DFT results

crystal	space group	case	theory	remark	E_form [eV]
tetragonal lead titanium oxide	P4mm	neutral Pb-site vacancy (V_Pb), 30-atom simulation cell, with respect to the elemental phases	PBEsol	-	4.13
NbMoSSe3	P3m1	neutral Mo-on-Se antisite (Mo_Se) (site 3 of 3), 24-atom simulation cell, with respect to the elemental phases	PBEsol	doubtful: it includes the strain energy of another functional's geometry	3.63
antifluorite potassium monoxide	Fm-3m	neutral K-site vacancy (V_K), potassium-rich, 48 atoms/cell	r2SCAN+D4	-	1.97
MgInAlO4	Imma	neutral Al-on-In antisite (Al_In), 28-atom simulation cell, with respect to the elemental phases	r2SCAN	doubtful	-4.07
ordered Hf0.2Zr0.8N	C2/m	neutral Zr-site vacancy (V_Zr) (site 2 of 2), 30-atom simulation cell, with respect to the elemental phases	r2SCAN	doubtful: it includes the strain energy of another functional's geometry	2.31
HgZnS2	R3m	neutral S vacancy (next to 3 Hg and 1 Zn), 28-atom cell, from the pure elements	PBEsol	-	0.81
InAlO3	P1	neutral In-on-Al antisite (4-fold site), 30-atom cell, from the pure elements	PBE	-	3.59
TaWS4	Cm	neutral S-site vacancy (V_S) (site 1 of 4), 36-atom simulation cell, with respect to the elemental phases	optB88-vdW	doubtful: it includes the strain energy of another functional's geometry	3.45
ordered Mg0.6Zn0.4S	I4/mmm	neutral S-site vacancy (V_S) (next to 4 Mg and 2 Zn), 50-atom simulation cell, with respect to the elemental phases	PBEsol	-	2.89
ordered BiSbS1.5Te1.5	-	neutral Te-site vacancy (V_Te) (site 2 of 3) in a sheet, 20-atom simulation cell, with respect to the elemental phases	MACE-MPA-0 (machine-learned potential)	-	1.50
Co3NiSi8	Pm-3m	neutral Si-site vacancy (V_Si), 24-atom simulation cell, with respect to the elemental phases	MACE-MPA-0 (machine-learned potential)	-	1.94
Ti2HfCN2	I4/mmm	neutral Hf-on-Ti antisite (Hf_Ti), 30-atom simulation cell, with respect to the elemental phases	PBE	-	-0.33
ordered MoS1.5Se0.5	Pmn21	neutral S-site vacancy (V_S) (site 3 of 3), 24-atom simulation cell, with respect to the elemental phases	r2SCAN+rVV10	doubtful: it includes the strain energy of another functional's geometry	3.31
ordered Sc0.5Ga0.5N	R-3m	neutral Ga-on-Sc antisite (Ga_Sc), +1% biaxial strain in the (0001) plane (cubic {111}), 28-atom supercell, referenced to the pure elements	SevenNet-l3i5 (machine-learned potential)	-	3.83
InGa3O6	Cm	neutral O vacancy (site 6 of 6), 30-atom cell, from the pure elements	PBE	doubtful: it includes the strain energy of another functional's geometry	3.87
ordered CoGe0.25Si0.75	R3	neutral Si-on-Ge antisite (Si_Ge), 32-atom simulation cell, with respect to the elemental phases	LAK	doubtful: it includes the strain energy of another functional's geometry	-0.94
zircon-type yttrium orthovanadate	-	neutral Y-site vacancy (v_Y), 36-atom simulation cell, with respect to the elemental phases	PBEsol	-	15.93
ordered In0.5Ga0.5AlO3	R3	neutral Ga-on-Al antisite (Ga_Al) (site 2 of 2), 40-atom simulation cell, with respect to the elemental phases	PBEsol+D3(BJ)	doubtful: it includes the strain energy of another functional's geometry	2.81
ordered Mg0.2Zn0.8O	I-4	neutral Zn-site vacancy (V_Zn), 30-atom simulation cell, with respect to the elemental phases	PBEsol	-	5.76
Nb (niobium metal)	Im-3m	neutral interstitial N (N_i), 32-atom simulation cell, with respect to the elemental phases	PBE	-	-2.54
FePtNi6	P4/mmm	neutral Ni-site vacancy (V_Ni) (next to 8 Ni and 4 Pt), 32-atom simulation cell, with respect to the elemental phases	SevenNet-0 (machine-learned potential)	-	0.73
GeSi2N4	P21/m	neutral N-site vacancy (V_N) (site 1 of 4), 28-atom simulation cell, with respect to the elemental phases	RPBE	doubtful: it includes the strain energy of another functional's geometry	2.88
ordered Hf0.25Zr0.75O2	I-42m	neutral Zr self-interstitial (Zr_i), 24-atom simulation cell, with respect to the elemental phases	PET-OMat-S (machine-learned potential)	-	3.16
cotunnite-type calcium fluoride	-	neutral F-site vacancy (V_F) (3-fold site), calcium-rich, 24 atoms/cell	PBE	doubtful: it includes the strain energy of another functional's geometry	0.83
ordered Ge0.5Si0.5O2	I41md	neutral Si-on-Ge antisite (Si_Ge), 48-atom simulation cell, with respect to the elemental phases	PBEsol	-	-3.08
HfSn3O8	C222	neutral Sn vacancy (site 2 of 2), 36-atom cell, from the pure elements	r2SCAN	-	12.58
chalcopyrite magnesium silicon nitride	-	neutral N-site vacancy (V_N), 32-atom simulation cell, with respect to the elemental phases	PBEsol	doubtful	5.30
HfVH4	R-3m	neutral H-site vacancy (v_H) (10-fold site), 24-atom simulation cell, with respect to the elemental phases	LDA	doubtful: it includes the strain energy of another functional's geometry	1.11
FeSi-type osmium monosilicide	-	neutral Os-site vacancy (V_Os), silicon-rich, 32 atoms/cell	PET-OMat-S (machine-learned potential)	-	-0.44
W2MoN3	Amm2	neutral W-site vacancy (V_W) (site 2 of 2), 30-atom simulation cell, with respect to the elemental phases	LDA	doubtful: it includes the strain energy of another functional's geometry	-1.34
Hf2Si3C5	P3m1	neutral Si-on-C antisite (Si_C) (site 4 of 5), 30-atom simulation cell, with respect to the elemental phases	r2SCAN	-	2.02
ordered Hf0.75Zr0.25O2	Pmm2	neutral Hf-site vacancy (V_Hf) (site 1 of 2), 24-atom simulation cell, with respect to the elemental phases	PBEsol	doubtful	16.60